Mg2 S5 Se2 Zn5 [#160]
functional: PET-OMat-S (machine-learned potential)
compression modulus: 60 GPa

Pt3 S4 Se6 Ti2 [#156], under 8 GPa pressure
functional: GFN1-xTB (tight binding)
density of states N(E) averaged over approximately EF ± 0.4 eV: 0.995 states/eV per atom

Fe7 In1 N2 [#123]
functional: HSE06
magnetic moment: 1.76 μ_B/atom

Ru6 Si5 W1 [#65]
functional: r²SCAN
compression modulus: 275 GPa

Pb4 S1 Se1 Te2 [#74], +4.5% [010]/[001] shear strain
functional: GFN1-xTB (tight binding)
energy relative to the unstrained structure: 2.872 meV atom⁻¹
shear stress: 0.753 GPa

C4H5IN2O [#2], (010) biaxial strain, ε∥ = -4.5%, ε⊥ = 0
functional: rVV10
direction-averaged hole mass mh (harmonic mean): 2.493 m_0
energy relative to the unstrained structure: 6.838 meV atom⁻¹
half-trace of the in-plane stress tensor (compression negative): -2.443 GPa

Pu1 Tl3 [#221]
functional: LDA (VWN)
magnetic moment: 0.00 μ_B/atom

Ag2ReCl6 [Fm-3m]
functional: WC
largest atomic spin magnetic moment: 1.926 μB
median optical excitation energy: 5.718 eV

MnTiCl6 [R-3], +3.38% shear strain between [11-20] and [0001]
functional: PBEsol+DMFT
theoretical band gap Eg: 2.39 eV

H6 Mg1 Pb1 Sr1 [#156]
functional: PBEsol
remark: doubtful: two programs disagree under PBEsol
minimum optical phonon frequency ω_min at the Γ point (imaginary modes negative): -192.1 cm⁻¹

ordered InAs0.4Sb0.6 [#160]
functional: vdW-DF-cx
V/N: 33.0 Å3/atom

ordered Hg0.2Zn0.8Te [#160]
functional: r²SCAN+rVV10
remark: doubtful: it includes the strain energy of another functional's geometry
formation enthalpy: -0.44 eV per atom